We ran PBE0-D3(BJ) on the gas-phase reaction Ni(acnac)2 → Ni(acnac) + acnac (acnac: 4-methylamino-3-penten-2-onato) (remark: a ground state's spin is unsure) and found that its Ni-N internuclear distance to the outgoing ligand in the undissociated reactant is 1.947 Å, its Ni-O internuclear distance to the outgoing ligand in the undissociated reactant is 1.917 Å, its total Wiberg-Mayer bond order to the leaving ligand is 0.67, its atoms-in-molecules (AIM) charge on the leaving ligand in the reactant is -0.62 e and its electronic bond dissociation energy without fragment relaxation is 448 kJ mol⁻¹.
We ran PBE0-D3(BJ) on the gas-phase reaction NiCl2(NH2Me) → NiCl2 + MeNH2 and found that its Ni-N internuclear distance to the outgoing ligand in the undissociated reactant is 2.018 Å, its total Wiberg-Mayer bond order to the leaving ligand is 0.34, its inverse compliance constant of the breaking bond is 136 N/m, its atoms-in-molecules (AIM) charge on the leaving ligand in the reactant is 0.18 e and its electronic bond dissociation energy without fragment relaxation is 154 kJ mol⁻¹.
When the gas-phase reaction Ni(Me-amd)2 → Ni(Me-amd) + Me-amd (Me-amd: N,N'-dimethylacetamidinato) is calculated with PBE0-D3(BJ), the Ni-N internuclear distance to the outgoing ligand in the undissociated reactant is 1.902 Å, the total Wiberg-Mayer bond order to the leaving ligand is 0.82, the atoms-in-molecules (AIM) charge on the leaving ligand in the reactant is -0.47 e and the electronic bond dissociation energy without fragment relaxation is 410 kJ mol⁻¹.